r2SCAN with HSE06 band edges gives Si on P's site in ZnP4 in P41212 (site 8b at 0.07 0.68 0.8) an E(0/-1) - E_VBM of 0.01 eV and an E_CBM - E(0/-1) of 1.54 eV.
r2SCAN with HSE06 band edges gives a substitutional aluminum impurity at the tin site in Ca6O8Sn in Fm-3m (remark: further charges may be stable) an E(0/-1) - E_VBM of 1.62 eV and an E_CBM - E(0/-1) of 3.29 eV.
r2SCAN with HSE06 band edges gives the oxygen self-interstitial in GeO6Si2 in C2/c (under the most favorable growth conditions for the defect) a defect formation energy at mid-gap of 3.02 eV.
r2SCAN gives HfO4Ti(100) in Cmmm (terminated by O over HfTiO2) an outward displacement of the outermost O atoms relative to the slab centre of 0.05 angstrom.
r2SCAN+rVV10 predicts that CdCu2GeSe2Te2(010) in Fmm2 (terminated by CdGeSe2 over Te) has a work function φ of 5.2 eV.
HSE06 predicts that a substitutional nitrogen impurity at the sulfur site in CuHfInS4 in Imma (8h site at (0, 0.01, 0.25)) has an E(+1/-1) - E_VBM of 0.20 eV and an E_CBM - E(+1/-1) of 1.09 eV.
r2SCAN+rVV10 with HSE06 band edges gives a substitutional tin impurity at the indium site in CuIn3P2Te2 in P-4m2 (1d site at (0, 0, 0.5)) an E(+1/0) - E_VBM of 0.80 eV and an E_CBM - E(+1/0) of 0.01 eV.
r2SCAN gives Fe2ScSi2(100) in Pbcm (terminated by Si over Fe) a surface energy of 2.3 J/m2.